1. zinc-blende SiGe (F-43m), vacancy of Si, an ordered alloy, charge +1, spin 1/2, about C3v symmetry, nucleus: Ge with 3 Si at 2.41 Å, with the most spin: DD-PBE0 on HSE06 geometries (remark: sensitive to the k-mesh) site spin magnetisation (Voronoi-cell integration) 0.365 electrons
2. a-InZnO (In:Zn = 2:1), In atom (bonded to 6 O at 2.07 to 2.38 Å), quenched structure 2, no defects: r²SCAN with semicore states (remark: such values missed their lab check, which had only other elements; a learned potential made the glass) C_Q (e²qQ/h) of ¹¹⁵In 156 MHz
3. InGaZnO4 with an amorphous structure, O atom (neighbours Ga at 1.85 Å (which has 4 O), Ga at 1.93 Å (5 O), In at 2.09 Å (4 O)), undefected host, quenched structure no. 7, broadening width 1 eV, energies corrected to reproduce the experimental peak in ZnO: r²SCAN with half a core hole (remark: such values missed their lab check; a learned potential made the glass) O K-edge absorption onset at a cross section of 0.25 Mb 531.99 eV, E_centroid (O K-edge XAS, 528–548 eV) 538.91 eV, O K-edge XANES peak energy (peak 1 of 2) 536.8 eV, E_peak (O K-edge XAS, 2nd of 2 peaks) 546.4 eV
4. CH3OH(ads) → CH2OH(ads) + H(ads) on Rh(111) at a CO precoverage of 6.0 nm⁻², lateral cell area: 1.01 nm²: rev-vdW-DF2 (remark: this method missed its lab check on clean surfaces' barriers) transition-state energy relative to the adsorbed reactant 0.73 eV, reverse activation energy relative to the separately adsorbed products 0.70 eV, coverage-induced shift of the transition-state energy from its clean-surface value, both relative to the gas phase -0.38 eV
5. CrB-type WB, geometry optimized at the r²SCAN level, axis convention c < a < b: PBEsol + Boltzmann transport with a constant mean free path (remark: not checked against measurements) orbital MR (B ⊥ I, Bλ = 100 T nm, three-axis average) 0.88 %, orbital MR (B ⊥ I, Bλ = 1000 T nm, three-axis average) 25 %, orbital Δρ_∥/ρ_0 averaged over three axes at Bℓ = 100 T·nm 0.48 %, orbital Δρ_∥/ρ_0 averaged over three axes at Bℓ = 1000 T·nm 14 %
6. In2O3 with an amorphous structure, H atom (neighbours In at 1.82 Å (which has 5 O), In at 2.03 Å (5 O); nearest O at 2.73 and 2.78 Å) at interstitial H (charge -1; as H on metal; nearest metals In at 1.8 Å, In at 2.0 Å, In at 3.1 Å, In at 3.4 Å and In at 3.4 Å): DFT-r2SCAN (remark: such values missed their lab check, which had only other elements; a learned potential made the glass; usually not the lowest form at this charge; includes a lasting rearrangement of the glass) C_Q (e²qQ/h) of ²H 0.067 MHz, EFG asymmetry parameter η 0.06
7. gaseous [Y(vinyl)3]2: PBE0-D3(BJ) shortest center-to-ligand Y-C distance 2.313 Å, largest Y-C separation between central Y and a ligand C 2.630 Å, IAO atomic charge at the Y centre 1.09 e, Bader partial charge on the Y centre 1.98 e, r(M···M) between the two central atoms 2.888 Å
8. O vacancy whose neighbors include 2 N in place of 2 O, near the interface of a-HfO2 on a-InGa3Zn2O8, a-InGa3Zn2O8 side of interface 1, d = 0.7 Å: TASK (remark: one site in one model; one charge is only metastable; the defect moves or rebonds away from this site; includes a wider rearrangement of the stack; the same calculation in HSE06 missed its lab check) 0/-1 trap level above the valence band edge of amorphous InGa3Zn2O8 5.72 eV, 0/-2 trap level above the valence band edge of amorphous InGa3Zn2O8 3.81 eV
9. Ti2N (P42/mnm), C interstitial (C_i), C kicks out one N and occupies its site, CH4 and H2 partial pressures of 1 bar each, neglecting compound formation: PBEsol on rescaled r²SCAN geometries (remark: not checked against measurements; the lowest interstitial has a host atom off its site, which may take a high barrier to reach; in the undisturbed crystal it would dissolve less, bind to vacancies much more strongly and perhaps move faster; beyond the dilute limit, so only a formal value) log10 of the carbon solubility (atoms per host atom) at 100 °C -0.9, log10 of the carbon solubility (atoms per host atom) at 400 °C 2.1, log10 of the carbon solubility (atoms per host atom) at 800 °C 3.7
10. PCl3 adsorbed on α-cristobalite SiO2(101) with 2.4 OSiMe3 and 2.4 OH per nm², coverage 0.61 per nm², intact: r²SCAN+rVV10 (remark: distant slab atoms move, so it may depend on the cell's size; one of several forms of this termination) surface deformation energy 0.04 eV, deformation energy of the adsorbate 0.00 eV, adsorbate-surface interaction energy E_int at the adsorbed geometry -0.44 eV, adsorption energy contribution from nonlocal vdW correlation -0.35 eV, change in vibrational zero-point energy (ZPE) due to adsorption 0.02 eV, highest harmonic ν̃ of the adsorbate 499 cm⁻¹
11. Ru(0001)/w-Al0.67Sc0.33N(0001)/Ru(0001) junction in short circuit, 8-cation-layer film, minority cations ordered in zigzag chains, hcp-Ru electrodes strained to the film lattice, monodomain model with sharp interfaces: TASK on r²SCAN+rVV10 geometries (remark: the same calculation in r2SCAN+rVV10 missed its lab check; includes any change in the interface's bonding) switching-induced shift of the electron injection barrier (P away from minus toward the electrode) -0.30 eV
12. diamond (C), substitutional Ni (Ni_C), net magnetization 0 μB (q = +2), 1 μB (q = +1): DD-r²SCAN charge-state transition level (+2/+1) referenced to the VBM 0.35 eV, charge-state transition level (+2/+1) under the CBM 5.24 eV
13. a free-standing (0001) film of 2 cation layers cut from wurtzite (P63mc) ZnO, bare, faces named by its polarization as cut: one-shot HSE06 on r²SCAN+rVV10 orbitals and geometries (remark: not checked against measurements; the film left that phase as it relaxed, and what it became depends on the search) slab energy in excess of the bulk crystal divided by the total area of both surfaces 0.664 J m-2, total energy minus that of bulk wurtzite (B4, P63mc) 374.4 meV per cation
14. amorphous Si3N4 with 4.3 F and 4.3 NH per nm², band of the bend of NH bonded to two Si (the lower in wavenumber of 2 such; one mode per cell), 1.2 nm² cell: rev-vdW-DF2 (remark: such values missed their lab check in r2SCAN+rVV10; one small patch, and a learned potential made the glass) wave number (harmonic) 1000 cm⁻¹
15. SiI2 adsorbate on Mo5Si3(110), Si-terminated: rev-vdW-DF2 vibrational zero-point energy change accompanying adsorption 0.04 eV, net Bader charge of the adsorbate -0.28 e, Δφ on adsorption at 1.01 nm² per adsorbate 0.41 eV, highest unscaled harmonic adsorbate frequency ω_max 391 cm⁻¹
16. amorphous indium gallium zinc oxide with an atomic ratio of In:Ga:Zn = 2:1:1, Ga atom (neighbours O at 1.82, 1.88 and 1.88 Å; H at 1.63 Å; nearest metal Zn at 3.15 Å; 1.63 Å from the defect) at an O vacancy holding one H (charge -1; as H on metal; the missing O was bonded to 2 Ga and 1 Zn; nearest metals Ga at 1.7 Å, Ga at 1.9 Å, Zn at 2.4 Å, Ga at 2.6 Å and Ga at 3.7 Å): DFT-r2SCAN (remark: such values missed their lab check; a learned potential made the glass; the structure isn't a minimum in HSE06; metals trap two of the electrons, and in HSE06 such forms are almost never as stable as charge +1) C_Q(⁷¹Ga) -13.6 MHz, EFG asymmetry parameter η 0.82
17. TiN(111) with a full monolayer of O at the next-layer N lattice sites and 1/3 ML H bonded to O, reaction O-H* + Mo(cht)(CO)3 → O-Mo(CO)3(cht·H)* (Mo(cht)(CO)3 = tricarbonyl(cycloheptatriene)molybdenum), slab cell with a surface area of 0.93 nm²: rev-vdW-DF2//r²SCAN+rVV10 (remark: not checked against measurements; a structure isn't fully relaxed) energy of the adsorbed products relative to the separated reactants, with surface annealing -0.36 eV
18. gas-phase reaction CH3CH2SH + Si(OCH3)(OSiH3)3 → CH3OH + Si(OSiH3)3(SCH2CH3), second reactant: a molecular model of a methoxy group; surface modeled: silica: transition-state theory with Eckart tunneling on PW6B95-D3(BJ)//ωB97X-D3(BJ) (remark: not checked against measurements) decadic logarithm of the reaction rate constant in cm³ per molecule per second at 100 °C in the high-pressure limit -34.0, decadic logarithm of the reaction rate constant in cm³ per molecule per second at 200 °C in the high-pressure limit -30.4, decadic logarithm of the reaction rate constant in cm³ per molecule per second at 300 °C in the high-pressure limit -28.0, decadic logarithm of the reaction rate constant in cm³ per molecule per second at 400 °C in the high-pressure limit -26.3
19. α-Ga2O3, Sn-on-Ga substitution (Sn_Ga), charge state +1, free-carrier scattering neglected, defect concentration 1 × 10²⁰ cm⁻³: HSE06 (partly with r²SCAN force constants) + T-matrix and Boltzmann transport (remark: the same calculation in r2SCAN missed its lab check on dopants that give free carriers; the defect's scattering is probably a little low) average defect scattering rate of 1.5 THz phonons from the force-constant difference alone 0.18 ns⁻¹, average defect scattering rate of 2 THz phonons from the force-constant difference alone 0.69 ns⁻¹, average defect scattering rate of 3 THz phonons from the force-constant difference alone 5.0 ns⁻¹, average defect scattering rate of 4 THz phonons from the force-constant difference alone 17 ns⁻¹, average defect scattering rate of 6 THz phonons from the force-constant difference alone 14 ns⁻¹, average defect scattering rate of 8 THz phonons from the force-constant difference alone 50 ns⁻¹
20. F adatom on Cl-terminated Si(111), each top Si atom bearing one Cl, adsorbate surface density 0.87 × 10¹⁸ m⁻²: rev-vdW-DF2//r²SCAN+rVV10 (remark: not checked against measurements; a bond of the surface opens) energy of adsorption, negative when adsorption is favorable -3.07 eV, E_ads (vs. ½ F2) -1.89 eV
21. the gas-phase reaction CuCp + H2O → Cu(OH) + CpH: ωB97M(2)//PBE0-D3(BJ) (remark: not checked against measurements; the saddle lies below the separated products; the barrier from the reactants' complex may be much higher) enthalpy of activation at 298 K (one step, relative to separated reactants) 10.3 kJ mol⁻¹
22. Ge(111) saturated with one H on every outermost Ge atom, reaction Ge-H* + Hf(NMe2)4 → Ge-Hf(NMe2)3* + HNMe2 (ligand exchange on a hydrogen-ended surface), lateral cell area of 1.25 nm²: ωB97M-V//r²SCAN+rVV10 (remark: not checked against measurements) activation barrier relative to the adsorbed state 0.62 eV, E_TS − E(separated reactants) -0.10 eV, E_b,rev referenced to the adsorbed products 0.79 eV, ΔE‡_overall, largest rise from any state to a subsequent one, desorption step included 0.62 eV
23. the gas-phase dissociative ionization e⁻ + Co(SiH3)(CO) → Co(SiH3) + CO⁺ + 2 e⁻: CCSD(T)//ωB97X-D3(BJ) (remark: not checked against measurements) thermochemical onset at 0 K 15.41 eV
24. aqueous-phase reaction of [Fe(CN)(H2O)5]⁺ with CN⁻ giving [Fe(CN)2(H2O)4] + H2O, ligand, in any protonation state: cyanide: PBE0-D3(BJ)/SMD//B3LYP-D4 with 12 explicit outer waters (remark: the same calculation in ωB97M-V/SMD missed its lab check; the method's mean absolute error on like measurements is 2.2 log units) base-10 logarithm of the binding constant K at 25 °C 6.1